When a Ti-on-vanadium substitution (site 2 of 3) in Ba₅V₅O₁₄ (P-3m1) (1 out of 5) is calculated with DFT (r2SCAN), the lattice parameter a is 5.773 Å, the cell parameter along the c axis is 12.09 Å, the mean dopant-site bond length (CN = 6) is 1.994 Å and the ΔV/V (per-atom volumes) is 0.482 %.